DFT results

With r2SCAN+rVV10, we obtain for a bilayer of GaSe-type In2SeTe (Te-In-In-Se from the bottom) on GaSe-type In2SeTe (Se-In-In-Te from the bottom) with its upper layer shifted 5/12 of the cell's long diagonal from AbbA AccA stacking (sites lettered from the bottom, anions in capitals, AbbA BaaB is at 1/3) (remark: not checked against measurements) a relative stacking energy (reference: AbbA BaaB) of 11.40 meV per unit cell and an interlayer spacing d (between the facing atomic planes) of 3.512 Å.
Calculations on S-Ga-Ga-Se-Se-Ga-Ga-S (bottom to top) Ga2SSe bilayer of GaSe-type layers in AbbA CbbC stacking (registry given bottom first, anions in caps) with rev-vdW-DF2 (remark: not checked against measurements; sensitive to the choice of valence shells) yield a relative stacking energy (reference: AbbA BaaB) of 2.03 meV per unit cell and an interlayer spacing d (between the facing atomic planes) of 3.238 Å.